First-principles data

r²SCAN-D4//ωB97X-D3(BJ) run on gas-phase dissociative ionization e⁻ + HfCl3(Me-amd) → HfCl3 + Me-amd⁺ (rearranged) + 2 e⁻, Me-amd: N,N'-dimethylacetamidinato (remark: not checked against measurements) finished: 0 K thermochemical threshold energy = 13.20 eV
PBE0-D3(BJ)//ωB97X-D3(BJ) run on the gas-phase dissociation Co(allyl)(CO) → Co(CO) + allyl (remark: not checked against measurements) finished: dissociation energy at 0 K = 2.68 eV
ωB97X-D3(BJ) run on gaseous WF6(NMe3)⁻, doublet, in loosely held pieces, anion of: hexafluoro(trimethylamine)tungsten finished: Hirshfeld charge of the tungsten atom = 0.70 e, least positive fluorine partial atomic charge (Hirshfeld) = -0.29 e, most positive Hirshfeld charge on a single F atom = -0.26 e, Hirshfeld spin population ρ_spin(W) = 0.78, lowest spin population on an individual fluorine atom from Hirshfeld analysis = 0.02, maximum Hirshfeld spin population on a single F atom = 0.06
r²SCAN+rVV10 run on PCl3 on hydroxylated α-cristobalite SiO2(101) with 4.9 Q3 silanols per nm², molecular adsorption, coverage 0.61 nm⁻² finished: shortest O-H···Cl hydrogen bond length, from surface H to acceptor Cl = 2.42 Å, largest P-Cl bond length change, adsorbed minus free molecule = 0.035 Å
ωB97M-V/C-PCM//B3LYP-D4 run on aqueous cleavage of the Si-Si bond of SiH(OSiH3)2-SiH3 (a cluster model of silicon's native oxide) by F⁻, with 3 extra explicit water molecules and 1 M etchant, via an associative route (remark: this method missed its lab check; no saddle was found, so a constrained structure stands in for it) finished: relative Gibbs energy of TS2 (Si-Si cleavage, 25 °C, separated reactants = 0) = 44.5 kJ/mol
r²SCAN+rVV10 run on trimethylaluminium on clean RuO2(110), molecular adsorption, coverage 0.85 nm⁻² (remark: the slab's magnetism is unchecked; the slab's magnetism is probably much exaggerated; at best metastable, as a reacted form is lower in r2SCAN+rVV10) finished: deformation energy of the substrate = 0.53 eV, deformation energy of the adsorbate = 2.06 eV, ΔE_int of the deformed adsorbate and slab = -5.22 eV, dispersion component of the adsorption energy from the nonlocal correlation functional = -0.58 eV
scalar-relativistic Hartree-Fock run on an isolated pair of neutral F and In atoms, lowest electronic state found, head-on collision, by centre-of-mass energy (remark: not checked against measurements) finished: apsis of the collision at 1000 eV = 0.4806 Å, apsis of the collision at 3000 eV = 0.3129 Å
r²SCAN+rVV10 run on HfO2 in space group Pca2₁ (No. 29), coherently strained (001) film, +2% biaxial, single ferroelectric domain, 1-axis long, 3-axis parallel to the fluorite-referenced polarization (remark: not checked against measurements) finished: elastic constant C44 = 94 GPa, elastic constant C55 = 81 GPa, elastic constant C66 = 119 GPa
a mean-field microkinetic model on optB88-vdW//rev-vdW-DF2 (worse than guessing on published processes) run on Rh growth on Rh(111) by thermal ALD, half-cycle A: RhH(PF3)4, half-cycle B: CH3CH2OH, doses: 10 Pa for 2 s then 100 Pa for 10 s, with 5 s purges (remark: this model missed its lab check; no growth of Rh, with solid Rh2P favoured; that may be false, as this functional puts deposition too far uphill; the precursor alone deposits more if its residues can form a compound) finished: net Rh growth per cycle at 400 °C = 0.034 atoms/nm²
HSE06//r²SCAN+rVV10 run on hydroxylated bixbyite In2O3(111), with 3.4 bridging OH per nm², after adsorbing 4.5 HCl per nm², 1.78 nm² cell (remark: a rebuilt layer, which a real surface needn't reach) finished: ΔV_vac relative to the unmodified surface, referenced to the bulk-like potential in the slab interior = 2.22 eV
LDA run on In-substituted wurtzite GaN (16.7% cation-site substitution), zero external stress, random alloy modelled by one Ga40In8N48 SQS, no domain walls (remark: the same calculation in r2SCAN+rVV10 missed its lab check) finished: piezoelectric coefficient d33 = 3.4 pm/V, piezoelectric coefficient d31 = -1.8 pm/V, piezoelectric coefficient d15 = -4.1 pm/V, clamped-film piezoelectric coefficient d33,f along c = 2.45 pm/V
PBEsol on r²SCAN+rVV10 geometries run on rutile TiO2 with 2 Si for Ti in 8 formula units, one quasi-random cell, stress-free, space group Cm, the ideal rutile cell's axes a ≤ b (remark: this method missed its lab check) finished: optical dielectric constant along the a axis = 6.17, ε∞ along b = 6.17, optical-frequency dielectric constant for E ∥ c = 7.31
rev-vdW-DF2 run on *AlF3 → *AlF2 + *F over Mo(321) (remark: this method puts whole depositions too far uphill) finished: reaction energy with each species adsorbed separately = -0.17 eV
PBEsol ΔSCF on r²SCAN+rVV10 geometries run on bare (-111) surface of monoclinic ZrO2, Mo atom (bonded to 6 C) of intact adsorbed Mo(CO)6, adsorbate coverage of 0.75 per nm² (remark: not checked against measurements; less sure for a transition metal in a compound) finished: core-level Mo 3d5/2 binding-energy shift (relative to Mo bonded to 6 C in gaseous hexacarbonylmolybdenum) = -1.78 eV
HSE06 (relaxed in HSE06) run on an interstitial N2 molecule in amorphous InGaZnO4 of low density (5.24 g/cm³), at a site beside a void where it rests at charge 0 as an N2 molecule, with N bonded to no metal, and N bonded to no metal, Fermi level at the conduction band minimum, against N2 gas (remark: a learned potential made the glass; not checked against measurements; without dispersion; one site in one model) finished: defect formation energy, q = 0 = 0.43 eV
r2SCAN run on amorphous 10:1:1 indium-gallium-zinc oxide, O atom (bonded to 3 In and 1 Zn; 3.01 Å from the defect) at an O vacancy (charge 0; the missing O was bonded to 3 In; nearest metals In at 1.5 Å, In at 1.9 Å, In at 2.6 Å, In at 3.0 Å and In at 3.5 Å) (remark: not checked against measurements; a learned potential made the glass; with the core hole its sign may differ) finished: O 1s binding energy shift without final-state effects, relative to the O average in the defect-free film = 0.33 eV, initial-state contribution to the O 1s binding energy shift, referenced to the same atom with no defect present = 0.23 eV